Computed values

Within r2SCAN-D4/SMD//B3LYP-D4, the cleavage of the Si-N bond in Si(NH2)3-NHSiH3 (Si3N4 cluster model) by aqueous F⁻ in the presence of NH4⁺ (3 additional explicit water molecules, 1 M preassociated etchant, associative pathway) (remark: this method missed its lab check) is found to have a free energy of the pre-reaction complex with respect to the isolated reactants at 25 °C of 18.4 kJ/mol, a ΔG of TS1 for Si-F bond formation at 25 °C with respect to the separate reactants of 47.7 kJ/mol, a Gibbs free energy at 25 °C of adduct intermediate Int1 referenced to the infinitely separated reactants of 27.6 kJ/mol, a G_rel of the 2nd TS (H transfer, 25 °C, reference: reactants at infinite separation) of 34.6 kJ/mol, a Gibbs free energy of the second intermediate (adduct) relative to the separated reactants at 25 °C of 21.3 kJ/mol and a Gibbs energy ΔG of the post-reactive complex relative to the reactants at infinite separation (25 °C) of -47.0 kJ/mol. Within PBE0-D3(BJ)/SMD//B3LYP-D4, the wet-etch reaction in which aqueous OH⁻ breaks the Ge-Ge bond of germanium modeled as a GeH2F-GeH3 cluster (1 M etchant, 3 more waters treated explicitly, associative channel) (remark: this method missed its lab check) is found to have a free energy of the pre-reaction complex with respect to the isolated reactants at 25 °C of 34.7 kJ/mol, a Gibbs free energy at 25 °C of adduct intermediate Int1 referenced to the infinitely separated reactants of 1.1 kJ/mol, a free energy of intermediate 2, with the bond cleaved and a new group on the centre, relative to the isolated reactants at 25 °C of 61.2 kJ/mol, a ΔG(separated reactants → H-transfer TS3) at 25 °C of 75.5 kJ/mol and a Gibbs energy ΔG of the post-reactive complex relative to the reactants at infinite separation (25 °C) of 4.8 kJ/mol.